DFT results

[LAK on r2SCAN geometries] In-Ga-Zn oxide (amorphous, 1:3:2 metal atomic ratio), O atom (of a hydroxyl; neighbours Ga at 1.91 Å (which has 4 O), Ga at 1.94 Å (5 O); H at 0.997 Å; 1.0 Å from the defect) at interstitial H (charge +1; as a hydroxyl; nearest metals Ga at 2.4 Å, Ga at 2.5 Å, Ga at 2.5 Å, Zn at 2.6 Å and In at 3.1 Å) (remark: such values missed their lab check; a learned potential made the glass; the sign means little, as η is near 1): quadrupole coupling C_Q of ¹⁷O = -4.98 MHz, field-gradient asymmetry η = 0.76
[ωB97X-D3(BJ)] gaseous SbCl3(NHMe2), name: trichloro(dimethylamine)antimony: zero-point energy = 2.694 eV